Simulation summary

With r2SCAN, we obtain for trigonal Hf3TiSb2P2 (P3m1) an electric field gradient V_zz at Ti of -1.21 ×10²¹ V/m², a quadrupole asymmetry parameter for titanium of 0.00, a modulus of the titanium nuclear quadrupole coupling e²Qq/h of 7.23 MHz and a Ti NQR frequency ν_NQR (highest line) of 1.55 MHz. With r²SCAN+U, we obtain for TlGaUCl6 (P-31c) an energy above the ground-state hull of 122 meV atom⁻¹ and a ρ_calc of 3.89 g/cm³. Calculations on orthorhombic La2Rh2Ir3B4 (Fmmm) with r2SCAN yield an electron occupation of the 5d subshell per iridium atom of 7.8, an occupied Ir 5d band centre relative to E_F of -4.18 eV, an electron occupation of the 2p subshell per boron atom of 2.4 and an occupied B 2p band centre relative to E_F of -4.60 eV. Calculations on tetragonal La2AgO4 (I4/mmm) with r2SCAN yield a reflectance dip wavelength of 610 nm and a reflectivity at the dip of 7 %. Calculations on orthorhombic Pd6CuAl5 (Immm) with r2SCAN yield a real dielectric function ε_1(633 nm) of -7.9 and an ε_2 at 633 nm of 3.9. With r2SCAN, we obtain for rhombohedral Ta2Ru3Sn2 (R3m) a volume per atom of 17 A^3/atom. Calculations on monoclinic BaAg3Sn2 (C2/m) with r2SCAN yield an electron occupation of the 5p subshell per tin atom of 3.4 and an occupied Sn 5p band centre relative to E_F of -2.26 eV. Calculations on tetragonal Ba4AmO5 (I4) with r2SCAN yield a ρλ along the worst axis of 752 ×10⁻¹⁶ Ω m².